DFT results

An isolated sheet of Ge2Bi2Se5 (ε_biax = -0.5% in plane) was studied in DFT (LDA), where its strain energy Es equals 0.468 meV per atom and its avg. in-plane σ2D (tension > 0) equals -0.846 N/m.

Within DFT-PBEsol, antiperovskite SnBa3O (space group Pm-3m, #221) (uniaxial strain ε = -3% along [001]) is found to have a strain energy Es of 6.516 meV per atom and a stress along the uniaxial loading direction (positive for tension) of -2.232 GPa.